According to r2SCAN+rVV10, the reaction Hf(NMe2)4 → Hf(NMe2)3* + NMe2* (with further changes of bonds; Hf(NMe2)4 = tetrakis(dimethylamido)hafnium) on bare NiSi(010) surface, indexed in Pnma with b as the shortest axis (1.13 nm² cell) (remark: crowded by its periodic images; other bonds change too; the slab has a lower form) has a Bader charge of the reacting Ni atom at the transition state of -0.28 e, a Bader charge of the reacting Hf atom at the transition state of 2.03 e and a Bader charge of the reacting N atom at the transition state of -1.09 e.